Simulation summary

lead difluoride (PbF2) (space group Fm-3m) by DFT (PBE) → G_VRH 22.80 GPa, Young's modulus E in the Hill approximation 61.44 GPa, elastic stiffness c11 103.1 GPa, elastic stiffness c12 49.06 GPa, elastic stiffness c44 20.36 GPa [expt.: shear modulus = 22.7 GPa (β), Young's modulus = 60.6 GPa (β), C11 = 88.8 GPa (fluorite, single crystal), C12 = 46.63 GPa (cubic, single crystal, 298 K), C44 = 24.54 GPa (fluorite, single crystal)]
AlB2N2P (space group P3m1) by BLYP → G_VRH 102.3 GPa, Young's modulus E in the Hill approximation 257.8 GPa, elastic stiffness c11 297.1 GPa, elastic stiffness c12 150.8 GPa, elastic stiffness c13 60.48 GPa